Calculated properties

When Mg$_{3}$CdO$_{4}$ [#65] is calculated with PBEsol, the bulk modulus K is 154 GPa.
When CaB$_{2}$HfO$_{6}$ [#167] is calculated with SevenNet-l3i5 (machine-learned potential), the bulk modulus K is 111 GPa.
We ran PET-OMAD-S (machine-learned potential) on Mg$_{2}$Ca$_{2}$SiGe$_{5}$ [#6] and found that its bulk modulus K is 47 GPa.
When PbYO$_{2}$Cl [#107] is calculated with PBEsol, the bulk modulus K is 39 GPa.
When SrAuZn2Sn [I4mm] is calculated with PBEsol, the bulk modulus K is 66 GPa.
We ran PBEsol on NiCuIn [Amm2] and found that its bulk modulus K is 117 GPa.
We ran PBEsol on VTi$_{3}$CN$_{3}$ [#99] and found that its bulk modulus K is 300 GPa.
We ran PET-OMAD-S+D3(BJ) (machine-learned potential) on AlVO4 [Cmcm] and found that its bulk modulus K is 114 GPa.
We ran PET-OMAD-S (machine-learned potential) on AlZnMg$_{6}$ [#200] and found that its bulk modulus K is 42 GPa.
When Ca$_{4}$Po$_{3}$Te [#221] is calculated with LDA, the bulk modulus K is 41 GPa.
When SnZnMg [#186] is calculated with PET-MAD-S 1.6 (machine-learned potential), the bulk modulus K is 55 GPa.
When GaHg$_{2}$Y$_{3}$ [#123] is calculated with HSE06, the bulk modulus K is 69 GPa.
We ran PBEsol on Bi$_{4}$Ir$_{4}$TeSe$_{3}$ [#146] and found that its bulk modulus K is 132 GPa.
When InAlPBi [#26] is calculated with PET-OMat-S (machine-learned potential), the bulk modulus K is 46 GPa.
We ran PBEsol on WK$_{2}$O$_{4}$ [#227] and found that its bulk modulus K is 43 GPa.
When ZnFe$_{6}$Si [#123] is calculated with PBEsol, the bulk modulus K is 205 GPa.